| Crystal | Space group | System | Theory | Remark | Result | measured |
|---|---|---|---|---|---|---|
| Pb3Zn2Se5 | R3m, #160 | - | r²SCAN+rVV10 | - | theoretical density 7.028 g/cm^3; average nearest-neighbour interatomic distance 2.626 Å; unit-cell edge length a 4.145 Å; c 54.66 Å; first-shell ⟨d⟩ at the Se site 2.604 Å | - |
| CsNa2LaCl6 | R3, #146 | - | r2SCAN | - | theoretical density 2.865 g/cm^3; average nearest-neighbour interatomic distance 2.839 Å; unit-cell edge length a 7.340 Å; c 19.77 Å; mean distance between the lanthanum site and the 6 closest atoms 2.812 Å | - |
| Mn2CoAl | F-43m | -1.5% biaxial strain in the (110) plane | r2SCAN | doubtful: the run may have ended in a false, metastable or unconverged electronic or spin state | theoretical density 6.441 g/cm^3; average nearest-neighbour interatomic distance 2.515 Å; minimum first-shell distance around Mn 2.511 Å; maximum distance from Mn to its first-shell neighbors 2.570 Å | - |
| V2CrFe | C2, #5 | - | r2SCAN | - | theoretical density 7.373 g/cm^3; average nearest-neighbour interatomic distance 2.465 Å; average nearest-neighbor distance around Cr (CN = 8) 2.477 Å; average nearest-neighbor distance around Fe (CN = 8) 2.486 Å | - |
| Sc4SSe3Te2 | R3m | - | r²SCAN+D3(BJ) | - | theoretical density 4.595 g/cm^3; average nearest-neighbour interatomic distance 2.688 Å; unit-cell edge length a 3.922 Å; c 57.28 Å; first-shell ⟨d⟩ at the Sc site 2.703 Å | - |
| K2CuAs | Cmcm | - | HSE06 | - | theoretical density 3.161 g/cm^3; average nearest-neighbour interatomic distance 2.873 Å; unit-cell edge length a 10.08 Å; length of lattice vector b 7.612 Å; c 5.933 Å; average nearest-neighbor distance around K (CN = 15) 3.684 Å | - |
| CaZnAsF | P4/nmm | - | PBEsol | - | theoretical density 4.875 g/cm^3; average nearest-neighbour interatomic distance 2.442 Å; unit-cell edge length a 3.953 Å; c 8.695 Å; mean distance between the calcium site and the 4 closest atoms 2.346 Å | - |
| CaMoO4 | P2_1/c, #14 | - | HSE06 | - | theoretical density 1.669 g/cm^3; average nearest-neighbour interatomic distance 1.830 Å; unit-cell edge length a 6.509 Å; length of lattice vector b 11.09 Å; c 12.79 Å; β (conventional cell) 120.4 deg | CaMoO4 (tetragonal, I41/a): density 4.255 g/cm³ (X-ray density) |
| Ba8Si3GeO16 | Pm, #6 | - | HSE06 | - | theoretical density 5.511 g/cm^3; average nearest-neighbour interatomic distance 1.941 Å; unit-cell edge length a 7.517 Å; length of lattice vector b 5.844 Å; c 10.37 Å; β (conventional cell) 90.03 deg | - |
| Hf2TiRh | P4/mmm, #123 | - | r2SCAN | - | theoretical density 11.52 g/cm^3; average nearest-neighbour interatomic distance 2.846 Å; unit-cell edge length a 3.257 Å; c 6.904 Å; mean distance between the titanium site and the 8 closest atoms 2.945 Å | - |
| In2SbGaAlAs5 | Cm, #8 | - | PBEsol | - | theoretical density 5.180 g/cm^3; average nearest-neighbour interatomic distance 2.514 Å; unit-cell edge length a 20.89 Å; length of lattice vector b 4.186 Å; c 6.137 Å; β (conventional cell) 100.6 deg | - |
| Hf3Si3N8 | R-3m, #166 | - | HSE06 | - | theoretical density 8.127 g/cm^3; average nearest-neighbour interatomic distance 1.964 Å; unit-cell edge length a 5.868 Å; first-shell ⟨d⟩ at the Hf site 2.082 Å | - |